Calculated properties

With rev-vdW-DF2, we obtain for the band of the Si-H stretch of SiH2 bonded to C and Ge (2 modes per cell) at the reacting site after the step SiH3CH3(g) → SiH2CH3* + H* (at two bonded surface atoms (bare Ge and bare Ge)) on otherwise H-covered Si(110) (1.3 nm² cell) (remark: the product may have lower forms) a mean length of the stretching bonds of 1.497 Å.